An O atom (bonded to 2 In, 1 Ga and 1 Zn at 1.86 to 2.30 Å) in amorphous InGaZnO4 (cooled at 270 K/ps) (defect-free, quenched sample 5) was studied in HSE06 on r2SCAN geometries (remark: such values missed their lab check; a learned potential made the glass), where its quadrupole coupling C_Q of ¹⁷O equals -2.08 MHz.

An O atom (bonded to 4 In at 2.07 to 2.31 Å) in amorphous form of In2O3 (pristine, quenched model 2) was studied in HSE06 on r2SCAN geometries (remark: such values missed their lab check; a learned potential made the glass), where its quadrupole coupling C_Q of ¹⁷O equals -3.01 MHz.

An O atom (bonded to 3 Ga; 3.00 Å from the defect) at an O vacancy holding one H (charge -1; as H on metal; the missing O was bonded to 3 Ga; nearest metals Ga at 1.3 Å, Ga at 1.8 Å, Ga at 2.5 Å, Ga at 3.0 Å and Ga at 3.1 Å) in amorphous form of Ga2O3 was studied in HSE06 on r2SCAN geometries (remark: such values missed their lab check; a learned potential made the glass; metals trap two of the electrons, and in HSE06 such forms are almost never as stable as charge +1), where its quadrupole coupling C_Q of ¹⁷O equals 4.66 MHz.

An O atom (bonded to 3 In; 2.76 Å from the defect) at interstitial H (charge -1; as a hydroxyl; nearest metals In at 2.6 Å, Zn at 2.6 Å, In at 2.6 Å, In at 2.6 Å and Zn at 2.7 Å) in amorphous In-Ga-Zn-O (In:Ga:Zn = 2:1:1) was studied in r2SCAN meta-GGA (remark: such values missed their lab check; a learned potential made the glass; it may ionize in a larger cell; metals trap two of the electrons, and in HSE06 such forms are almost never as stable as charge +1), where its quadrupole coupling C_Q of ¹⁷O equals 6.03 MHz and its field-gradient asymmetry η equals 0.46.

Within HSE06 on r2SCAN geometries, an O atom (neighbours Ga at 1.81 Å (which has 4 O), In at 2.08 Å (6 O), In at 2.24 Å (5 O); 3.18 Å from the defect) at interstitial H (charge -1; as H on metal; nearest metals In at 1.7 Å, In at 3.1 Å, In at 3.3 Å, Ga at 3.6 Å and Zn at 3.7 Å) in amorphous In-Ga-Zn oxide (In:Ga:Zn = 3:1:2) (remark: such values missed their lab check; a learned potential made the glass; usually not the lowest form at this charge) is found to have a quadrupole coupling C_Q of ¹⁷O of 3.69 MHz and a field-gradient asymmetry η of 0.48.

An O atom (bonded to 2 In and 2 Zn; 3.82 Å from the defect) at an O vacancy (charge +2; the missing O was bonded to 1 Ga and 2 Zn; nearest metals Zn at 2.4 Å, Zn at 2.5 Å, Ga at 2.7 Å, In at 2.9 Å and Ga at 3.4 Å) in amorphous In-Ga-Zn oxide (In:Ga:Zn = 5:1:3) was studied in LAK on r2SCAN geometries (remark: such values missed their lab check; a learned potential made the glass; the sign means little, as η is near 1), where its quadrupole coupling C_Q of ¹⁷O equals -3.15 MHz.